Calculated properties

SiGeO4 (C2/c)
functional: CAM-B3LYP+SOC
computed energy band gap: 9.5 eV

Au1 Sb1 Sr2 (Fm-3m, No. 225)
functional: HSE06
computed energy band gap: 0.9 eV